compound; symmetry; case; theory; remark; result
hexagonal Na3Bi; P63/mmc; (0001) face, 11.2-Å-thick slab; PET-MAD-S 1.6 (machine-learned potential); -; specific surface energy 0.36 J m-2
Li2CuAgS2; P-4m2; -; PET-OMAD-S (machine-learned potential); -; cell volume per atom 15.5 A^3/atom
orthorhombic AgInSn; Amm2; (010) face, 6.9-Å-thick slab; GGA-PBEsol; doubtful; near-Fermi-level density of states (DOS, window half-width ≈ 0.2 eV) 0.376 states/eV per atom
hexagonal InGaSSe; P63mc; freestanding sheet, N = 4 layers; PBE+D3(BJ); doubtful; CBM depth below vacuum 4.80 eV
Ta2NbC3; P-3m1; neutral C vacancy (next to 3 Nb and 3 Ta), 24-atom cell; GGA-PBE; -; near-Fermi-level density of states (DOS, window half-width ≈ 0.4 eV) 0.355 states/eV per atom
tetragonal MnGaSn; P4/nmm; (100) face, 8.1-Å-thick slab; DFT-LDA; -; work function φ 4.74 eV
monoclinic ScCu2AlO4; C2/m; (010) face, 6.1-Å-thick slab; DFT-LDA; -; calculated E_g 1.97 eV
tetragonal PtNiSi; I-4m2; (100) face, 7.8-Å-thick slab; r²SCAN; doubtful: it includes the strain energy of another functional's geometry; specific surface energy 1.67 J m-2